Simulation summary

Ho2Zn(SO4)2(TeO3)2 (P-1) by r2SCAN (remark: 4f levels left out) → theoretical derivative of the smallest direct gap with respect to ln V -0.37 eV, incompressibility K 50.9 GPa
SrInNbO5 (C2/c) by r2SCAN → theoretical derivative of the smallest direct gap with respect to ln V -4.07 eV, incompressibility K 74.8 GPa